Relaxed structures from a DFT study of Cr on Zn's site in MgZn7Se8 (F-43m)

They can include metastable forms and reference structures, such as a clean host or a free molecule. Learned potentials proposed many of the starting structures, and made any amorphous part.

A periodic cell (CrMg4Se32Zn27, charge +2, net moment 2 μB), relaxed in HSE06:
64
Lattice="0 11.4043 0 -11.4043 0 0 0 0 11.4043" pbc="T T T"
Zn -2.848 2.842 0.002
Zn -8.561 8.556 0.001
Zn -2.85 8.553 0.004
Se -4.275 1.432 1.432
Se -7.149 4.255 1.437
Se -1.435 4.275 1.432
Se -9.973 7.129 1.431
Se -7.128 9.969 1.431
Se -1.453 9.95 1.45
Se -9.946 1.457 1.452
Se -4.253 7.151 1.45
Zn -5.771 2.807 2.807
Zn -0.006 2.842 2.842
Zn -8.597 5.633 2.806
Zn -2.823 5.747 2.818
Zn -5.657 8.581 2.818
Zn -0.009 8.553 2.845
Zn -8.561 11.398 2.842
Zn -2.851 11.395 2.846
Se -7.154 1.442 4.248
Se -9.961 4.25 4.248
Se -1.454 7.149 4.248
Se -4.255 9.95 4.248
Se -1.438 1.435 4.27
Se -4.329 4.305 4.321
Se -7.098 7.074 4.321
Se -9.97 9.967 4.27
Zn -8.583 2.821 5.638
Mg -5.696 0.004 5.692
Zn 0 0 5.702
Mg -11.401 5.708 5.692
Cr -5.678 5.724 5.68
Zn -2.823 8.581 5.65
Zn -2.814 2.809 5.765
Zn -8.595 8.59 5.764
Se -7.049 4.355 7.042
Se -9.963 1.441 7.119
Se -1.441 4.256 7.142
Se -4.324 7.08 7.096
Se -9.96 7.151 7.15
Se -7.148 9.962 7.142
Se -1.436 9.967 7.123
Se -4.252 1.443 7.151
Zn -8.557 0.003 8.551
Zn -11.4 2.846 8.551
Zn -5.644 2.822 8.578
Zn -2.813 5.633 8.592
Zn -8.581 5.758 8.577
Zn -5.771 8.591 8.591
Zn -0.004 8.557 8.557
Zn -2.846 11.398 8.557
Se -1.456 1.46 9.941
Se -9.943 9.947 9.941
Se -7.125 1.442 9.957
Se -4.254 4.249 9.957
Se -9.962 4.278 9.958
Se -7.154 7.15 9.957
Se -1.437 7.129 9.965
Se -4.275 9.966 9.966
Mg -11.4 0.004 11.395
Zn -5.71 0.001 11.399
Zn -8.559 2.845 11.396
Mg -5.697 5.706 11.4
Zn 0 5.694 11.398

A periodic cell (CrMg4Se32Zn27, charge +1, net moment 3 μB), relaxed in HSE06:
64
Lattice="0 11.4043 0 -11.4043 0 0 0 0 11.4043" pbc="T T T"
Zn -8.56 2.843 0.007
Zn -0.007 5.701 0.004
Zn -5.702 11.397 0.004
Se -4.282 1.445 1.434
Se -7.147 4.256 1.442
Se -1.43 4.277 1.428
Se -9.959 7.122 1.434
Se -4.24 7.163 1.434
Se -7.127 9.974 1.427
Se -1.447 9.956 1.444
Se -9.951 1.453 1.462
Zn -2.843 0.01 2.837
Zn -5.736 2.848 2.843
Zn -8.554 5.668 2.843
Zn -2.823 5.745 2.819
Zn -11.395 8.559 2.838
Zn -5.657 8.584 2.817
Zn 0 2.855 2.853
Zn -8.549 11.403 2.852
Se -1.437 7.161 4.236
Se -4.242 9.969 4.236
Se -1.439 1.445 4.275
Se -7.155 1.459 4.252
Se -9.944 4.249 4.252
Se -4.29 4.354 4.284
Se -7.048 7.116 4.282
Se -9.96 9.965 4.275
Mg -5.696 0.006 5.69
Zn -8.591 2.812 5.691
Zn -2.848 2.849 5.73
Mg -11.398 5.707 5.69
Cr -5.736 5.668 5.729
Zn -8.555 8.556 5.73
Zn -2.821 8.584 5.65
Zn -0.006 11.398 5.694
Se -4.288 7.116 7.042
Se -9.992 1.412 7.13
Se -1.447 4.256 7.142
Se -7.148 9.957 7.142
Se -1.43 9.975 7.119
Se -4.256 1.459 7.151
Se -7.162 4.239 7.157
Se -9.944 7.147 7.151
Zn -2.848 5.669 8.55
Zn -0.001 8.548 8.544
Zn -2.856 11.403 8.544
Zn -5.699 2.811 8.588
Zn -0.009 2.844 8.553
Zn -8.591 5.704 8.587
Zn -5.735 8.556 8.55
Zn -8.56 11.395 8.553
Se -1.466 1.456 9.944
Se -4.256 4.247 9.941
Se -7.156 7.147 9.94
Se -9.948 9.938 9.944
Se -7.137 1.412 9.989
Se -9.992 4.266 9.988
Se -1.438 7.122 9.956
Se -4.281 9.966 9.956
Mg -11.398 0.006 11.391
Zn -2.856 2.855 11.401
Mg -5.695 5.708 11.397
Zn -8.549 8.547 11.4
Zn -2.843 8.561 11.391

A periodic cell (CrMg4Se32Zn27, net moment 4 μB), relaxed in HSE06:
64
Lattice="0 11.4043 0 -11.4043 0 0 0 0 11.4043" pbc="T T T"
Zn -0.002 5.702 0
Zn -8.565 8.543 0.008
Zn -5.708 11.399 0.002
Se -4.265 1.41 1.4
Se -7.158 4.248 1.435
Se -1.418 4.278 1.422
Se -9.977 7.117 1.435
Se -4.236 7.161 1.434
Se -7.136 9.984 1.416
Se -9.954 1.452 1.458
Se -1.438 9.948 1.452
Zn -2.837 0.004 2.839
Zn -5.726 2.8 2.802
Zn -2.861 5.692 2.833
Zn -5.671 8.59 2.81
Zn -11.394 2.861 2.858
Zn -8.531 5.697 2.852
Zn -0.009 8.536 2.862
Zn -8.564 11.392 2.855
Se -7.166 1.445 4.243
Se -4.296 4.227 4.191
Se -1.475 7.148 4.249
Se -7.079 7.166 4.232
Se -4.237 9.967 4.239
Se -1.42 1.43 4.271
Se -9.931 4.251 4.252
Se -9.976 9.964 4.279
Mg -5.699 0.005 5.693
Zn -8.551 2.833 5.719
Zn -2.871 2.851 5.678
Mg -11.4 5.707 5.692
Cr -5.688 5.706 5.694
Zn -8.53 8.546 5.7
Zn -2.861 8.565 5.705
Zn -0.002 11.399 5.695
Se -9.993 1.423 7.126
Se -1.48 4.265 7.134
Se -9.93 7.147 7.148
Se -1.42 9.978 7.119
Se -4.246 1.455 7.15
Se -7.138 4.215 7.183
Se -4.295 7.208 7.172
Se -7.158 9.964 7.151
Zn -2.846 0.001 8.543
Zn -0.024 2.865 8.534
Zn -2.871 5.719 8.547
Zn -11.394 8.542 8.537
Zn -5.703 2.809 8.591
Zn -8.549 5.68 8.565
Zn -5.726 8.599 8.599
Zn -8.57 11.401 8.551
Se -1.454 1.46 9.941
Se -4.247 4.249 9.945
Se -9.953 9.94 9.948
Se -7.144 1.406 9.993
Se -9.993 4.272 9.975
Se -1.42 7.128 9.967
Se -7.166 7.156 9.955
Se -4.265 9.999 9.989
Mg -11.401 0.005 11.395
Zn -8.569 2.847 11.401
Zn -2.847 2.856 11.399
Mg -5.699 5.707 11.397
Zn -2.835 8.559 11.395

A periodic cell (CrMg4Se32Zn27, charge -1, net moment 5 μB), relaxed in HSE06:
64
Lattice="0 11.4043 0 -11.4043 0 0 0 0 11.4043" pbc="T T T"
Zn -2.854 8.55 0.003
Se -4.277 1.413 1.41
Se -9.95 1.453 1.447
Se -7.154 4.249 1.444
Se -1.413 4.269 1.41
Se -9.99 7.127 1.411
Se -7.134 9.99 1.411
Se -1.45 9.955 1.448
Se -4.246 7.158 1.454
Zn -5.682 2.852 2.847
Zn -8.553 5.72 2.846
Zn -2.854 5.673 2.85
Zn -8.555 0 2.852
Zn 0.001 2.848 2.851
Zn -5.731 8.548 2.851
Zn -0.006 8.549 2.85
Zn -2.856 11.398 2.851
Se -7.159 1.455 4.239
Se -9.95 4.245 4.239
Se -4.227 4.224 4.22
Se -7.182 7.175 4.22
Se -1.456 7.157 4.24
Se -4.247 9.946 4.24
Se -1.413 1.413 4.269
Se -9.991 9.99 4.269
Mg -5.7 0.006 5.692
Zn -8.553 2.852 5.721
Zn -2.852 2.853 5.675
Mg -11.398 5.704 5.693
Cr -5.705 5.699 5.7
Zn -2.855 8.548 5.723
Zn -8.552 8.551 5.675
Zn -0.003 11.401 5.7
Se -9.989 1.415 7.121
Se -1.449 4.248 7.149
Se -7.155 9.953 7.149
Se -1.415 9.989 7.128
Se -4.244 1.457 7.154
Se -7.18 4.226 7.173
Se -9.948 7.161 7.155
Se -4.224 7.177 7.177
Zn -2.856 0 8.55
Zn -5.728 2.853 8.548
Zn -0.002 2.852 8.545
Zn -8.553 5.676 8.549
Zn -2.85 5.721 8.549
Zn -5.682 8.551 8.548
Zn -8.549 11.402 8.544
Zn 0.001 8.549 8.551
Se -1.452 1.455 9.945
Se -4.244 4.243 9.945
Se -7.161 7.16 9.946
Se -9.947 9.953 9.945
Se -7.128 1.415 9.985
Se -9.989 4.275 9.986
Se -1.415 7.129 9.986
Se -4.275 9.989 9.986
Mg -11.401 0.003 11.396
Zn -2.856 2.848 11.4
Zn -8.55 2.853 11.402
Mg -5.699 5.704 11.395
Zn -0.003 5.695 11.403
Zn -8.556 8.548 11.401
Zn -5.708 11.401 11.403

A periodic cell (CrMg4Se32Zn27, charge +4), relaxed in HSE06 with forces of up to 0.15 eV/Å left:
64
Lattice="0 11.4043 0 -11.4043 0 0 0 0 11.4043" pbc="T T T"
Zn -8.569 2.835 0.008
Zn -2.836 2.832 0.005
Mg -5.691 5.713 0.001
Zn -0.016 5.701 0.01
Zn -8.572 8.568 0.005
Zn -2.829 8.575 -0.001
Zn -5.703 11.387 0.011
Se -4.266 1.43 1.425
Se -7.142 4.261 1.437
Se -1.44 4.267 1.435
Se -9.975 7.138 1.424
Se -4.243 7.161 1.433
Se -7.137 9.963 1.435
Se -1.446 9.958 1.44
Se -9.944 1.46 1.462
Zn -5.815 2.743 2.737
Zn -8.662 5.588 2.735
Zn -0.011 2.832 2.831
Zn -2.757 5.818 2.753
Zn -5.586 8.646 2.754
Zn -0.003 8.576 2.824
Zn -8.571 11.393 2.831
Zn -2.829 11.4 2.823
Se -7.145 1.437 4.245
Se -9.967 4.259 4.246
Se -1.437 7.161 4.238
Se -4.243 9.967 4.238
Se -1.431 1.43 4.261
Se -9.973 9.973 4.261
Se -4.403 4.41 4.398
Se -6.994 7.001 4.398
Zn -8.724 2.68 5.536
Zn -2.759 8.645 5.582
Cr -5.673 5.731 5.669
Mg -0.007 5.712 5.687
Mg -5.692 11.397 5.687
Zn -0.015 11.388 5.697
Zn -2.741 2.742 5.813
Zn -8.661 8.661 5.812
Se -6.927 4.478 6.922
Se -4.401 7.003 6.991
Se -9.986 1.417 7.144
Se -4.251 1.436 7.141
Se -1.442 4.261 7.139
Se -9.968 7.152 7.141
Se -7.143 9.962 7.139
Se -1.44 9.963 7.131
Zn -0.012 2.835 8.565
Zn -0.011 8.568 8.568
Zn -8.569 11.392 8.564
Zn -2.836 11.393 8.568
Zn -5.541 2.678 8.72
Zn -2.743 5.589 8.655
Zn -8.723 5.861 8.718
Zn -5.814 8.661 8.655
Se -1.466 1.459 9.94
Se -9.945 9.938 9.94
Se -7.149 1.417 9.982
Se -9.986 4.255 9.982
Se -4.251 4.258 9.962
Se -1.431 7.138 9.969
Se -7.145 7.153 9.962
Se -4.266 9.973 9.97
Mg -11.393 0.011 11.39

A periodic cell (CrMg4Se32Zn27, charge +4), relaxed in HSE06:
64
Lattice="0 11.4043 0 -11.4043 0 0 0 0 11.4043" pbc="T T T"
Zn -8.561 2.842 0.018
Zn -0.02 5.709 0.013
Zn -2.842 8.562 0.004
Zn -5.695 11.384 0.014
Se -4.274 1.439 1.427
Se -7.152 4.251 1.441
Se -1.433 4.272 1.428
Se -9.964 7.129 1.427
Se -4.235 7.169 1.446
Se -7.132 9.971 1.428
Se -1.445 9.959 1.439
Se -9.945 1.459 1.453
Zn -8.565 -0.001 2.844
Zn -5.765 2.811 2.813
Zn -0.001 2.839 2.844
Zn -8.593 5.639 2.813
Zn -2.827 5.742 2.822
Zn -5.662 8.576 2.823
Zn -0.01 8.562 2.837
Zn -2.842 11.393 2.837
Se -7.161 1.447 4.236
Se -9.957 4.243 4.236
Se -1.45 7.169 4.23
Se -4.235 9.954 4.23
Se -1.432 1.44 4.27
Se -4.317 4.309 4.311
Se -7.095 7.086 4.311
Se -9.964 9.972 4.27
Zn -8.603 2.8 5.628
Mg -5.702 0.002 5.696
Mg -11.402 5.702 5.696
Cr -5.685 5.719 5.68
Zn -2.827 8.576 5.656
Zn -0.019 11.385 5.69
Zn -2.818 2.811 5.76
Zn -8.592 8.585 5.76
Se -9.965 1.439 7.128
Se -7.056 4.348 7.051
Se -1.444 4.251 7.148
Se -4.317 7.087 7.09
Se -7.153 9.96 7.148
Se -1.432 9.971 7.126
Se -4.241 1.447 7.156
Se -9.957 7.162 7.156
Zn -2.848 -0.001 8.559
Zn -5.635 2.8 8.6
Zn -0.022 2.842 8.556
Zn -2.817 5.639 8.588
Zn -8.604 5.769 8.599
Zn -5.765 8.586 8.588
Zn 0 8.556 8.559
Zn -8.562 11.381 8.556
Se -1.457 1.459 9.94
Se -9.945 9.947 9.94
Se -7.133 1.438 9.962
Se -4.241 4.243 9.952
Se -9.966 4.271 9.962
Se -1.432 7.13 9.959
Se -7.16 7.162 9.952
Se -4.274 9.972 9.959
Mg -11.392 0.012 11.387
Zn -2.849 2.839 11.4
Mg -5.702 5.702 11.397
Zn -8.565 8.555 11.4

A periodic cell (CrMg4Se32Zn27, charge -2), relaxed in HSE06:
64
Lattice="0 11.4043 0 -11.4043 0 0 0 0 11.4043" pbc="T T T"
Zn -0.003 5.702 0.002
Zn -5.705 11.403 0.001
Se -4.27 1.436 1.417
Se -9.939 1.468 1.445
Se -7.145 4.263 1.445
Se -1.423 4.28 1.426
Se -9.971 7.138 1.415
Se -4.239 7.169 1.447
Se -7.123 9.98 1.426
Se -1.442 9.966 1.438
Zn -8.541 0.009 2.842
Zn -2.845 0.012 2.843
Zn -11.398 2.862 2.845
Zn -11.393 8.565 2.84
Zn -5.662 2.89 2.853
Zn -8.521 5.744 2.852
Zn -2.867 5.69 2.867
Zn -5.719 8.534 2.871
Se -7.139 1.475 4.231
Se -9.931 4.267 4.233
Se -1.446 7.169 4.236
Se -4.239 9.958 4.236
Se -1.419 1.436 4.27
Se -4.318 4.328 4.32
Se -7.085 7.083 4.322
Se -9.97 9.989 4.267
Mg -5.689 0.007 5.688
Zn -0.002 -0.001 5.702
Zn -8.554 2.853 5.701
Zn -2.854 2.888 5.664
Mg -11.398 5.718 5.686
Zn -2.867 8.536 5.714
Zn -8.521 8.553 5.662
Cr -5.756 5.649 5.752
Se -9.979 1.428 7.12
Se -4.233 1.472 7.14
Se -7.143 4.265 7.143
Se -1.446 4.264 7.142
Se -4.32 7.083 7.075
Se -9.933 7.173 7.139
Se -7.145 9.96 7.143
Se -1.424 9.98 7.123
Zn -8.538 0.011 8.535
Zn -2.841 0.006 8.541
Zn -11.393 2.87 8.535
Zn -2.856 5.742 8.517
Zn -5.662 8.549 8.514
Zn -11.4 8.561 8.542
Zn -5.701 2.85 8.557
Zn -8.555 5.707 8.555
Se -1.444 1.468 9.936
Se -4.232 4.264 9.934
Se -7.139 7.176 9.932
Se -9.939 9.96 9.937
Se -7.123 1.428 9.977
Se -9.978 4.285 9.977
Se -1.419 7.136 9.968
Se -4.27 9.987 9.968
Mg -11.394 0.012 11.393
Zn -8.538 2.87 11.394
Zn -2.841 2.862 11.399
Mg -5.688 5.718 11.398
Zn -8.542 8.565 11.397
Zn -2.845 8.563 11.391

A periodic cell (CrMg4Se32Zn27, charge -2, net moment 4 μB), relaxed in HSE06:
64
Lattice="0 11.4043 0 -11.4043 0 0 0 0 11.4043" pbc="T T T"
Se -4.27 1.42 1.406
Se -9.938 1.468 1.45
Se -1.411 4.28 1.411
Se -9.986 7.137 1.405
Se -7.125 9.994 1.411
Se -1.446 9.961 1.444
Se -7.146 4.26 1.451
Se -4.239 7.168 1.453
Zn -2.846 0.008 2.844
Zn -5.666 2.87 2.841
Zn -8.538 5.74 2.841
Zn -11.398 8.562 2.843
Zn -8.542 0.007 2.851
Zn -11.399 2.863 2.853
Zn -2.851 5.685 2.851
Zn -5.723 8.553 2.852
Se -7.147 1.474 4.234
Se -4.22 4.239 4.221
Se -9.932 4.259 4.235
Se -7.17 7.184 4.222
Se -1.453 7.167 4.238
Se -4.239 9.952 4.238
Se -1.407 1.42 4.269
Se -9.986 9.999 4.268
Mg -5.693 0.013 5.692
Zn 0.001 0.002 5.701
Zn -8.552 2.853 5.719
Zn -2.842 2.869 5.666
Mg -11.393 5.713 5.692
Cr -5.727 5.679 5.724
Zn -8.538 8.565 5.666
Zn -2.852 8.554 5.72
Se -9.988 1.418 7.122
Se -4.236 1.473 7.147
Se -1.452 4.26 7.145
Se -9.932 7.17 7.146
Se -7.146 9.954 7.145
Se -1.411 9.994 7.124
Se -7.196 4.21 7.196
Se -4.222 7.183 7.165
Zn -8.536 0.009 8.535
Zn -2.852 0.006 8.542
Zn -11.397 2.871 8.534
Zn -2.843 5.739 8.536
Zn -11.4 8.553 8.542
Zn -5.666 8.563 8.534
Zn -5.72 2.853 8.553
Zn -8.553 5.687 8.552
Se -1.45 1.468 9.936
Se -4.236 4.258 9.932
Se -7.147 7.171 9.931
Se -9.938 9.955 9.937
Se -7.125 1.418 9.987
Se -9.988 4.282 9.987
Se -1.407 7.136 9.984
Se -4.27 9.999 9.984
Mg -11.394 0.012 11.393
Zn -5.702 0.002 11.402
Zn -8.536 2.871 11.397
Zn -2.852 2.862 11.399
Mg -5.693 5.713 11.392
Zn 0.001 5.704 11.402
Zn -8.543 8.554 11.398
Zn -2.846 8.561 11.396

A periodic cell (CrMg4Se32Zn27, charge +4, net moment 4 μB), relaxed in HSE06:
64
Lattice="0 11.4043 0 -11.4043 0 0 0 0 11.4043" pbc="T T T"
Zn -8.561 2.842 0.004
Zn -0.01 5.703 0.004
Zn -2.849 8.555 0.004
Zn -5.701 11.394 0.005
Se -4.273 1.438 1.429
Se -9.945 1.459 1.447
Se -7.153 4.251 1.431
Se -1.433 4.277 1.428
Se -9.966 7.13 1.429
Se -4.242 7.162 1.446
Se -7.127 9.97 1.428
Se -1.452 9.951 1.448
Zn -5.769 2.81 2.811
Zn -0.003 2.838 2.841
Zn -8.594 5.634 2.811
Zn -2.827 5.74 2.823
Zn -5.664 8.577 2.823
Zn -0.01 8.554 2.844
Zn -8.565 11.4 2.841
Zn -2.849 11.394 2.844
Se -7.162 1.444 4.236
Se -9.96 4.241 4.236
Se -1.451 7.162 4.237
Se -4.242 9.953 4.238
Se -1.434 1.437 4.268
Se -4.319 4.297 4.313
Se -7.106 7.085 4.313
Se -9.967 9.97 4.268
Zn -8.586 2.818 5.643
Mg -5.701 0.005 5.696
Mg -11.398 5.703 5.696
Cr -5.681 5.723 5.678
Zn -2.827 8.577 5.659
Zn -0.01 11.393 5.696
Zn -2.815 2.811 5.764
Zn -8.593 8.588 5.764
Se -9.965 1.439 7.121
Se -7.063 4.34 7.057
Se -1.435 4.251 7.149
Se -4.317 7.086 7.103
Se -7.153 9.968 7.148
Se -1.433 9.971 7.122
Se -4.24 1.445 7.157
Se -9.959 7.164 7.157
Zn -5.649 2.819 8.58
Zn -0.008 2.842 8.556
Zn -2.815 5.635 8.589
Zn -8.584 5.754 8.58
Zn -5.769 8.589 8.589
Zn -0.002 8.558 8.559
Zn -8.562 11.396 8.556
Zn -2.846 11.402 8.559
Se -1.452 1.46 9.939
Se -9.944 9.951 9.94
Se -7.125 1.44 9.96
Se -4.24 4.242 9.954
Se -9.964 4.278 9.96
Se -1.433 7.131 9.961
Se -7.161 7.163 9.954
Se -4.273 9.97 9.961
Mg -11.401 0.003 11.395
Zn -2.846 2.839 11.402
Mg -5.701 5.702 11.394
Zn -8.565 8.557 11.402

A periodic cell (CrMg4Se32Zn27, charge -2, net moment 6 μB), relaxed in HSE06:
64
Lattice="0 11.4043 0 -11.4043 0 0 0 0 11.4043" pbc="T T T"
Zn -2.858 2.849 0
Se -4.276 1.411 1.409
Se -9.948 1.457 1.448
Se -1.416 4.268 1.411
Se -9.993 7.13 1.408
Se -7.136 9.987 1.411
Se -1.454 9.951 1.45
Se -7.158 4.247 1.451
Se -4.244 7.16 1.45
Zn -2.852 0 2.848
Zn -5.68 2.854 2.844
Zn -8.552 5.725 2.842
Zn -2.853 5.675 2.848
Zn -5.729 8.549 2.848
Zn -0.001 8.553 2.847
Zn -0.003 2.849 2.852
Zn -8.554 11.402 2.851
Se -7.159 1.458 4.239
Se -9.946 4.244 4.238
Se -4.222 4.22 4.217
Se -7.185 7.182 4.217
Se -1.457 7.159 4.239
Se -4.244 9.945 4.24
Se -1.413 1.411 4.27
Se -9.994 9.992 4.269
Mg -5.701 0.001 5.697
Zn -8.557 2.847 5.726
Zn -2.847 2.854 5.674
Cr -5.707 5.698 5.704
Mg 0.001 5.701 5.697
Zn -2.854 8.549 5.725
Zn -8.551 8.558 5.671
Zn -0.004 11.402 5.706
Se -9.99 1.413 7.128
Se -1.416 9.987 7.131
Se -4.242 1.458 7.154
Se -7.185 4.217 7.18
Se -1.456 4.247 7.153
Se -9.945 7.161 7.152
Se -4.221 7.182 7.181
Se -7.156 9.947 7.152
Zn -8.546 -0.001 8.541
Zn -11.403 2.857 8.543
Zn -8.554 5.675 8.548
Zn -2.846 5.725 8.549
Zn -0.002 8.546 8.548
Zn -5.677 8.558 8.547
Zn -2.856 11.401 8.55
Zn -5.729 2.847 8.551
Se -1.454 1.456 9.944
Se -4.243 4.244 9.941
Se -7.158 7.161 9.94
Se -9.947 9.949 9.942
Se -7.132 1.413 9.985
Se -9.989 4.272 9.984
Se -1.412 7.13 9.988
Se -4.274 9.992 9.989
Zn -8.547 2.857 11.396
Mg -5.702 5.701 11.397
Zn -0.001 5.693 11.401
Zn -8.554 8.546 11.401
Zn -2.85 8.554 11.399
Zn -5.711 11.401 11.403
Mg 0.001 11.403 11.399

A periodic cell (CrMg4Se32Zn27, charge +1, net moment 3 μB), relaxed in DD-RSH-CAM with forces of up to 0.12 eV/Å left:
64
Lattice="0 11.4043 0 -11.4043 0 0 0 0 11.4043" pbc="T T T"
Zn -8.559 2.844 0.009
Zn -0.007 5.703 0.004
Zn -5.7 11.397 0.004
Se -4.282 1.446 1.435
Se -7.14 4.264 1.436
Se -1.431 4.275 1.429
Se -9.958 7.121 1.435
Se -4.247 7.156 1.427
Se -7.129 9.973 1.427
Se -1.441 9.962 1.438
Se -9.957 1.447 1.457
Zn -2.842 0.01 2.836
Zn -5.734 2.851 2.844
Zn -8.551 5.671 2.844
Zn -2.82 5.748 2.816
Zn -11.395 8.56 2.837
Zn -5.654 8.586 2.815
Zn -8.549 -0.001 2.852
Zn 0.001 2.855 2.854
Se -1.43 7.155 4.243
Se -4.248 9.976 4.242
Se -1.44 1.445 4.276
Se -7.147 1.453 4.257
Se -9.949 4.257 4.257
Se -4.293 4.362 4.286
Se -7.04 7.114 4.285
Se -9.959 9.964 4.276
Zn -2.818 8.586 5.647
Mg -5.696 0.007 5.689
Zn -8.595 2.807 5.686
Zn -2.849 2.852 5.728
Mg -11.398 5.708 5.689
Cr -5.746 5.658 5.739
Zn -8.552 8.555 5.727
Zn -0.006 11.398 5.691
Se -4.29 7.114 7.033
Se -9.992 1.412 7.132
Se -4.262 1.454 7.143
Se -1.441 4.263 7.135
Se -9.949 7.142 7.144
Se -7.141 9.963 7.135
Se -1.43 9.974 7.121
Se -7.172 4.229 7.167
Zn -2.857 0 8.544
Zn -2.849 5.671 8.546
Zn 0 8.547 8.544
Zn -5.733 8.556 8.547
Zn -5.693 2.807 8.593
Zn -0.012 2.845 8.553
Zn -8.595 5.709 8.592
Zn -8.559 11.393 8.553
Se -1.461 1.449 9.95
Se -4.261 4.255 9.946
Se -7.148 7.142 9.945
Se -7.139 1.411 9.989
Se -9.992 4.264 9.989
Se -1.439 7.121 9.955
Se -9.954 9.943 9.95
Se -4.282 9.966 9.955
Mg -11.397 0.007 11.391
Zn -2.857 2.854 11.4
Mg -5.695 5.708 11.396
Zn -8.549 8.546 11.399
Zn -2.842 8.561 11.391

A periodic cell (CrMg4Se32Zn27, net moment 4 μB), relaxed in DD-RSH-CAM:
64
Lattice="0 11.4043 0 -11.4043 0 0 0 0 11.4043" pbc="T T T"
Zn -0.002 5.703 0
Zn -8.567 8.544 0.008
Zn -5.708 11.399 0.002
Se -4.262 1.41 1.399
Se -7.153 4.255 1.427
Se -1.417 4.275 1.422
Se -9.981 7.119 1.434
Se -4.24 7.156 1.428
Se -7.139 9.985 1.414
Se -1.431 9.955 1.445
Se -9.961 1.445 1.453
Zn -2.834 0.004 2.839
Zn -5.729 2.797 2.797
Zn -8.536 5.698 2.847
Zn -2.857 5.693 2.83
Zn -5.671 8.593 2.807
Zn -11.393 2.861 2.858
Zn -0.01 8.536 2.862
Zn -8.567 11.391 2.854
Se -7.162 1.438 4.249
Se -4.281 4.211 4.184
Se -7.1 7.181 4.216
Se -4.242 9.973 4.244
Se -1.417 1.428 4.269
Se -9.937 4.257 4.257
Se -1.469 7.142 4.256
Se -9.98 9.965 4.278
Mg -5.698 0.005 5.692
Zn -8.555 2.83 5.716
Zn -2.863 2.845 5.679
Mg -11.399 5.708 5.691
Cr -5.689 5.707 5.693
Zn -8.535 8.551 5.698
Zn -2.857 8.568 5.703
Zn -0.002 11.399 5.694
Se -9.996 1.423 7.128
Se -4.251 1.448 7.144
Se -1.473 4.272 7.127
Se -9.936 7.141 7.142
Se -7.153 9.972 7.144
Se -1.419 9.978 7.122
Se -7.146 4.202 7.196
Se -4.279 7.215 7.188
Zn -2.845 0.002 8.543
Zn -0.027 2.865 8.533
Zn -11.393 8.542 8.537
Zn -5.698 2.804 8.597
Zn -8.554 5.682 8.568
Zn -2.863 5.718 8.554
Zn -5.728 8.603 8.602
Zn -8.571 11.4 8.551
Se -1.448 1.453 9.948
Se -7.147 1.404 9.995
Se -9.995 4.27 9.976
Se -4.252 4.255 9.952
Se -1.416 7.13 9.97
Se -7.162 7.151 9.962
Se -9.96 9.946 9.954
Se -4.262 10.001 9.99
Mg -11.4 0.005 11.394
Zn -8.571 2.847 11.402
Zn -2.845 2.855 11.398
Mg -5.698 5.709 11.397
Zn -2.833 8.56 11.395

A periodic cell (CrMg4Se32Zn27, charge -1, net moment 5 μB), relaxed in DD-RSH-CAM:
64
Lattice="0 11.4043 0 -11.4043 0 0 0 0 11.4043" pbc="T T T"
Zn -2.853 8.551 0.003
Se -9.956 1.447 1.442
Se -4.276 1.412 1.41
Se -7.148 4.255 1.436
Se -1.414 4.268 1.41
Se -9.991 7.128 1.41
Se -4.251 7.153 1.447
Se -7.135 9.989 1.411
Se -1.443 9.962 1.441
Zn -5.684 2.851 2.845
Zn -8.555 5.719 2.843
Zn -2.852 5.675 2.848
Zn -5.729 8.55 2.849
Zn -0.006 8.55 2.849
Zn -8.555 0 2.851
Zn 0.001 2.848 2.851
Zn -2.856 11.399 2.85
Se -7.155 1.448 4.244
Se -9.957 4.249 4.244
Se -4.219 4.216 4.213
Se -7.19 7.182 4.212
Se -1.45 7.152 4.245
Se -4.252 9.953 4.245
Se -1.413 1.413 4.269
Se -9.991 9.99 4.268
Mg -5.699 0.007 5.691
Zn -8.555 2.85 5.718
Zn -2.849 2.851 5.676
Mg -11.397 5.705 5.692
Cr -5.705 5.699 5.7
Zn -2.853 8.55 5.722
Zn -8.553 8.553 5.676
Zn -0.003 11.401 5.7
Se -9.989 1.414 7.122
Se -4.249 1.449 7.15
Se -1.441 4.254 7.143
Se -7.149 9.961 7.143
Se -1.415 9.989 7.129
Se -7.189 4.217 7.181
Se -9.956 7.155 7.15
Se -4.217 7.184 7.185
Zn -5.726 2.851 8.55
Zn -0.002 2.852 8.546
Zn -8.55 11.402 8.544
Zn -2.856 0 8.55
Zn -8.555 5.678 8.551
Zn -2.848 5.719 8.551
Zn -5.683 8.553 8.55
Zn 0.001 8.55 8.552
Se -7.129 1.415 9.986
Se -1.447 1.449 9.951
Se -4.249 4.248 9.953
Se -9.99 4.274 9.986
Se -1.414 7.13 9.987
Se -7.156 7.155 9.953
Se -9.954 9.958 9.951
Se -4.274 9.989 9.987
Mg -11.4 0.004 11.395
Zn -2.856 2.847 11.4
Zn -8.55 2.853 11.402
Mg -5.698 5.705 11.394
Zn -0.003 5.695 11.403
Zn -8.556 8.549 11.401
Zn -5.709 11.401 11.403
